We ran r²SCAN on the (11$\bar{2}$0) BeHgS$_{2}$ surface (R3m) (5.6 Å thick) and found that its E$_{vac}$ − E$_{CBM}$ is 4.11 eV.
We ran DFT-LDA on a neutral Cd-on-Ni antisite in NiCdF6 (R-3) (32-atom cell) (remark: doubtful: the cell isn't fully relaxed) and found that its computed widest band gap in the vicinity of the Fermi level is 0.933 eV and its computed E$_{LUMO}$ − E$_{HOMO}$ is 0.000 eV.
We ran vdW-DF3-opt1 on the (0 0 1) lithium superoxide surface (Pbca) (11.0 Å thick) and found that its E$_{vac}$ − E$_{CBM}$ is 4.72 eV.
We ran HSE on Y$_{4}$Mg$_{6}$SiGe$_{3}$ (P1) (remark: doubtful: it includes the strain energy of another functional's geometry) and found that its formation energy is -0.54 eV per atom.
We ran r2SCAN+D3(BJ) on tin on the arsenic site (SnAs) in AsP$_{3}$ (Cm) (1 in every 12 substituted) and found that its lattice parameter along the a axis is 10.51 Å, its b-axis lattice constant is 3.367 Å, its unit-cell edge length c is 5.836 Å, its avg. dopant–NN distance (3 neighbors) is 2.603 Å and its ΔV/V (per-atom volumes) is -2.695 %.
When a neutral Se vacancy (3-fold site) in In5Se8 (I-4m2) (26-atom cell) is calculated with r²SCAN (remark: doubtful: the average over energy may be far from the value at the Fermi level itself, and can even change the other way), the near-Fermi-level density of states (DOS, window half-width ≈ 0.4 eV) is 0.105 states/eV per atom.
We ran MS0 on VCoAs (Pnma) and found that its near-Fermi-level density of states (DOS, window half-width ≈ 0.4 eV) is 0.419 states/eV per atom, its spin polarisation of the electronic states near the Fermi level is 7.05 % and its largest atomic spin magnetic moment is 1.314 μB.
When copper on the mercury site (CuHg) in mercury(II) cyanamide (P2$_{1}$/c) (1 in every 8 substituted) is calculated with DFT-LDA, the net μ$_{spin}$ per cell is 1 μB and the largest atomic spin magnetic moment is 0.433 μB.
We ran GGA-PBEsol on Rb$_{2}$CdPb (Cmcm) and found that its V/N is 41.4 Å³/atom.
When the (101) surface of AuCuIn4 (P4/mmm) (14.8 Å film) is calculated with HSE, the near-Fermi-level density of states (DOS, window half-width ≈ 0.2 eV) is 0.341 states/eV per atom.
When YSc$_{4}$Hf (Amm2) is calculated with GGA-PBEsol, the lattice parameter along the a axis is 5.132 Å, the b-axis lattice constant is 3.278 Å, the unit-cell edge length c is 17.29 Å, the crystal density is 5.106 g/cm^3, the average nearest-neighbor distance ⟨d$_{NN}$⟩ is 3.171 Å and the shortest interatomic distance d$_{min}$ is 3.145 Å.
We ran GGA-PBEsol on a neutral missing oxygen atom (VO) (next to 1 Fe) in Sr$_{4}$RuFeO$_{8}$ (Cmmm) (28-atom simulation cell) and found that its near-Fermi-level density of states (DOS, window half-width ≈ 0.4 eV) is 0.423 states/eV per atom, its spin polarisation of the electronic states near the Fermi level is -27.97 %, its net μ$_{spin}$ per cell is 10.15 μB and its largest atomic spin magnetic moment is 3.121 μB.
We ran r²SCAN on Zr substituting for La in La3YO6 (R-3) (1 in 12) and found that its lattice parameter along the a axis is 10.03 Å, its unit-cell edge length c is 11.80 Å, its avg. dopant–NN distance (6 neighbors) is 2.163 Å and its ΔV/V (per-atom volumes) is -2.136 %.
We ran GGA-PBEsol on neutral antisite niobium on the gallium sublattice (NbGa) in Nb$_{2}$Co$_{2}$GaBi (I$\bar{4}$2d) (24-atom simulation cell) (remark: doubtful: the moment doesn't fit the electron count, so bands are partly filled on this k-mesh) and found that its net μ$_{spin}$ per cell is 1.333 μB and its largest atomic spin magnetic moment is 0.314 μB.
When As at the Se position (AsSe) (site 2 of 2) in Pb3SSeTe (P3m1) (1 of 6 replaced) is calculated with r2SCAN+rVV10 (remark: doubtful), the net μ$_{spin}$ per cell is 0.000 μB and the largest atomic spin magnetic moment is 0.000 μB.
When a neutral missing silicon atom (VSi) in CeMo$_{2}$CSi$_{2}$ (P4/mmm) (24-atom supercell, elemental reference states) is calculated with PET-OMat-S (machine-learned potential), the defect formation enthalpy ΔH$_{f}$ is 2.10 eV.